When an ultrathin sheet of rhombohedral InGaSe2 (space group R3m) (3 layers) is calculated with PBE+D3(BJ), the energy of cleavage is 0.31 J/m^2.
We ran rev-vdW-DF2 on an ultrathin sheet of rhombohedral dibismuth triselenide (3 layers) and found that its energy of cleavage is 0.32 J/m^2.
When an ultrathin sheet of gamma-gallium monoselenide (space group R3m) (3 layers) is calculated with r²SCAN+D4, the energy of cleavage is 0.24 J/m^2.
We ran SevenNet-l3i5+D3(BJ) (machine-learned potential) on an ultrathin sheet of monoclinic ThTe3 (thorium tritelluride) (space group P21/m) (2 layers) and found that its energy of cleavage is 0.39 J/m^2.
We ran PBE+D3(BJ) on an ultrathin sheet of monoclinic NbWSn2S8 (space group Cm) (2 layers) and found that its energy of cleavage is 0.44 J/m^2.
When a sheet of Sb2S3 (space group C2/m) (3 layers) is calculated with PBE+D3(BJ), the energy of cleavage is 0.30 J/m^2.
When an ultrathin sheet of monoclinic BiSb3S3Te3 (space group Cm) (2 layers) is calculated with PBE+D3(BJ), the energy of cleavage is 0.50 J/m^2.
When an ultrathin sheet of orthorhombic WMoO6 (space group Pmn21) (2 layers) is calculated with vdW-DF2, the energy of cleavage is 0.39 J/m^2.